formula, system, method, remark, result
"Al0.67Sc0.33N in the flat-layer P6_3/mmc-type hexagonal structure (planarity imposed), cation sites 12.5% occupied by Ge and 4.17% vacant for charge neutrality", "zero external stress, random alloy modelled by one Al24Sc16Ge6N48 SQS", GGA-PBEsol, not checked against measurements, lattice constant a 3.444 Å; lattice constant c 4.299 Å
pseudomorphic Re film on W(100), -, GGA-PBEsol, the same calculation in r2SCAN+rVV10 missed its lab check on wetting, "energy per atom to add monolayer 1 from the unstrained bulk metal (negative if it wets) -0.33 eV; energy per atom to add monolayer 2 from the unstrained bulk metal 0.33 eV; energy per atom to add monolayer 3 from the unstrained bulk metal 0.20 eV; change in surface energy from the first monolayer, against the bulk metal -0.53 J/m²; binding energy per atom of the first monolayer against free atoms (positive if bound) 9.11 eV; energy per atom to bury the first monolayer under the substrate's top layer 0.33 eV"